DFT results

We ran SCAN on HfSi₂O₆ [C2, no. 5] (under biaxial strain of +1.6% in the (001) plane) and found that its directionally averaged hole effective mass (harmonic mean) is 3.576 m₀, its E(ε) − E(0) is 1.083 meV atom⁻¹ and its mean in-plane stress σ_∥ (positive = tensile) is 1.049 GPa.